Calculated properties

At the r²SCAN with a full core hole level, an O atom (neighbours Ga at 1.89 Å (which has 4 O), Ga at 2.08 Å (5 O), Zn at 2.09 Å (4 O), Zn at 2.12 Å (5 O)) in amorphous In-Ga-Zn-O (In:Ga:Zn = 1:3:2) (defect-free, quenched sample 3, 1 eV broadening, energy scale calibrated to ZnO's measured peak) (remark: not checked against measurements; a learned potential made the glass) shows a X-ray absorption cross-section σ at O K-edge peak 1 of 3 of 1.19 Mb, a σ$_{abs}$ at O K-edge peak 2 of 3 of 1.06 Mb and a maximum cross-section of the 3rd of 3 peaks in the O K-edge absorption spectrum of 0.63 Mb.